| compound | case | functional | remark | result |
|---|---|---|---|---|
| amorphous Si₃N₄ with surface densities of 4.3 NH₂ and 4.3 NH per nm² | reaction C4H7O2* + H* → nPrCOOH at a full inhibitor layer of butanoic acid (bound by nPrCOOH + NH2* → C4H7O2* + NH3; 4.3 per nm²), in-plane cell area 1.16 nm² | transition-state theory on HSE06-D3(BJ)//r2SCAN+rVV10 | r2SCAN+rVV10 missed its lab check on layers' densities and losses; a higher saddle may lie on the way; its edge-sharing tetrahedra may be unusually reactive; one patch of a glass that a learned potential made; the loss may only thin the layer; the slab has a lower form; with estimated vibrations | log10 of the net rate per site in s⁻¹ at 150 °C, ignoring competing reactions -32.9; log10 of the net rate per site in s⁻¹ at 250 °C, ignoring competing reactions -23.2; log10 of the net rate per site in s⁻¹ at 350 °C, ignoring competing reactions -16.7; log10 of the net rate per site in s⁻¹ at 450 °C, ignoring competing reactions -12.0 |
| amorphous SiO₂ with 4.1×10¹⁴ OH/cm² | reaction O-H* + Ru(tmm)(CO)3 → O-Ru(CO)3(tmm·H)* (Ru(tmm)(CO)3 = tricarbonyl(trimethylenemethane)ruthenium) at a full inhibitor layer of 1,3-dimethylimidazol-2-ylidene (bound by IMe + H* → C5H9N2*; 0.7 per nm²), 1.45 nm² periodic slab, gas held at 10 Pa | transition-state theory on ωB97M-V//r2SCAN+rVV10 | not checked against measurements; one patch of a glass that a learned potential made; the product can fall back, so it assumes a further step that takes 1 s; the slab has a lower form; with estimated vibrations | log10 of the net rate per site in s⁻¹ at 150 °C, ignoring competing reactions -10.1; log10 of the net rate per site in s⁻¹ at 250 °C, ignoring competing reactions -9.2; log10 of the net rate per site in s⁻¹ at 350 °C, ignoring competing reactions -10.0 |
| amorphous HfO₂ with 6.7×10¹⁴ OH/cm² | reaction C3H9OSi* + H2O → C3H10OSi + OH* at a full inhibitor layer of chlorotrimethylsilane (bound by SiMe3Cl + H* → SiC3H9* + HCl; 2.5 per nm²), 1.19 nm² periodic slab, gas held at 10 Pa | transition-state theory on ωB97M-V//r2SCAN+rVV10 | r2SCAN+rVV10 missed its lab check on layers' densities and losses; one patch of a glass that a learned potential made | log10 of the net rate per site in s⁻¹ at 150 °C, ignoring competing reactions -1.1; log10 of the net rate per site in s⁻¹ at 250 °C, ignoring competing reactions -0.8; log10 of the net rate per site in s⁻¹ at 350 °C, ignoring competing reactions -0.6; log10 of the net rate per site in s⁻¹ at 450 °C, ignoring competing reactions -0.4 |
| bare Ru(0001) | reaction [C6H17N2Si]* + HfCpCl3 → Cl* + [C6H17N2Si]Hf(C5H5)Cl2* (HfCpCl3 = trichloro(cyclopentadienyl)hafnium) at a full inhibitor layer of bis(dimethylamino)dimethylsilane (bound by SiMe2(NMe2)2 → SiC6H17N2* + ½ H2; 1.9 per nm²), 1.57 nm² cell, gas at 10 Pa | transition-state theory on r2SCAN+rVV10 | not checked against measurements; from a constrained structure, not a true saddle; the product can fall back, so it assumes a further step that takes 1 s; with estimated vibrations | log10 of the net rate per site in s⁻¹ at 150 °C, ignoring competing reactions -10.3; log10 of the net rate per site in s⁻¹ at 250 °C, ignoring competing reactions -11.1; log10 of the net rate per site in s⁻¹ at 350 °C, ignoring competing reactions -11.6 |
| bare W(110) slab | reaction [C5H4N]* + Ru(tmm)(CO)3 → [C5H4N]Ru(tmm)(CO)2* + CO (Ru(tmm)(CO)3 = tricarbonyl(trimethylenemethane)ruthenium) at a full inhibitor layer of pyridine (bound by pyridine → C5H4N* + ½ H2; 4.7 per nm²), 1.48 nm² periodic slab, gas held at 10 Pa | transition-state theory on optB88-vdW//r2SCAN+rVV10 | not checked against measurements; from a constrained structure, not a true saddle; other bonds change too; the final products' energy is unknown; with estimated vibrations | log10 of the net rate per site in s⁻¹ at 150 °C, ignoring competing reactions -34.1; log10 of the net rate per site in s⁻¹ at 250 °C, ignoring competing reactions -28.2; log10 of the net rate per site in s⁻¹ at 350 °C, ignoring competing reactions -24.2 |
| amorphous Al₂O₃ with 7.2×10¹⁴ OH/cm² | reaction Mo(CO)6 → Mo(CO)5* + CO at a full inhibitor layer of hexanethiol (bound by HexSH + OH* → C6H13S* + H2O; 4.5 per nm²), 1.11 nm² periodic slab, gas held at 10 Pa | transition-state theory on rev-vdW-DF2//r2SCAN+rVV10 | not checked against measurements; from a constrained structure, not a true saddle; one patch of a glass that a learned potential made; the final products' energy is unknown; the slab has a lower form; with estimated vibrations | log10 of the net rate per site in s⁻¹ at 150 °C, ignoring competing reactions -59.2; log10 of the net rate per site in s⁻¹ at 250 °C, ignoring competing reactions -48.0; log10 of the net rate per site in s⁻¹ at 350 °C, ignoring competing reactions -40.3 |
| bare TiN(100) | reaction RuCp2 → C10H9Ru* + H* (by C-H scission, with the H going to the surface's N; RuCp2 = bis(cyclopentadienyl)ruthenium) at a full inhibitor layer of acetic acid (bound by AcOH → C2H3O2* + ½ H2; 5.6 per nm²), 1.78 nm² cell, gas at 10 Pa | transition-state theory on rev-vdW-DF2//r2SCAN+rVV10 | not checked against measurements; a higher saddle may lie on the way; a product has no bond to the surface, and might desorb; the product can fall back, so it assumes a further step that takes 1 s; with estimated vibrations | log10 of the net rate per site in s⁻¹ at 150 °C, ignoring competing reactions -41.2; log10 of the net rate per site in s⁻¹ at 250 °C, ignoring competing reactions -35.6; log10 of the net rate per site in s⁻¹ at 350 °C, ignoring competing reactions -31.8 |
| amorphous TiO₂ with 4.1×10¹⁴ OH/cm² | reaction O-H* + HfCl4 → O-HfCl3* + HCl at a full inhibitor layer of acetylacetone (enol) (bound by Hacac + OH* → C5H7O2* + H2O; 2.0 per nm²), 1.46 nm² periodic slab, gas held at 10 Pa | transition-state theory on r2SCAN+rVV10 | not checked against measurements; one patch of a glass that a learned potential made; with estimated vibrations | log10 of the net rate per site in s⁻¹ at 150 °C, ignoring competing reactions 3.7; log10 of the net rate per site in s⁻¹ at 250 °C, ignoring competing reactions 4.1; log10 of the net rate per site in s⁻¹ at 350 °C, ignoring competing reactions 4.1 |
| bare Cu(111) slab | reaction AlMe2(OiPr) → C5H12AlO* + H* (by C-H scission; AlMe2(OiPr) = isopropoxodimethylaluminium) at a full inhibitor layer of acetic acid (bound by AcOH → C2H3O2* + ½ H2; 6.7 per nm²), 1.48 nm² periodic slab, gas held at 10 Pa | transition-state theory on rev-vdW-DF2//r2SCAN+rVV10 | not checked against measurements; assumes that the H is carried off; the inhibitors move aside, over an unknown barrier; with estimated vibrations | log10 of the net rate per site in s⁻¹ at 150 °C, ignoring competing reactions -16.7; log10 of the net rate per site in s⁻¹ at 250 °C, ignoring competing reactions -13.8; log10 of the net rate per site in s⁻¹ at 350 °C, ignoring competing reactions -11.8 |
| bare Mo(110) slab | reaction [C4H9O3P]H* + MoCl5 → [C4H9O3P]MoCl4* + HCl at a full inhibitor layer of butylphosphonic acid (bound by BuPO3H2 → PC4H10O3* + ½ H2; 5.9 per nm²), less one molecule per cell,, 1.54 nm² periodic slab, gas held at 10 Pa | transition-state theory on r2SCAN+rVV10 | not checked against measurements; each molecule is taken to wait as the bound ion; from a constrained structure, not a true saddle; the adsorbed precursor is ionized, so this holds only at about one per cell; the reference layer relaxed to a lower form; with estimated vibrations | log10 of the net rate per site in s⁻¹ at 250 °C, ignoring competing reactions -12.1; log10 of the net rate per site in s⁻¹ at 400 °C, ignoring competing reactions -6.8; log10 of the net rate per site in s⁻¹ at 550 °C, ignoring competing reactions -3.4 |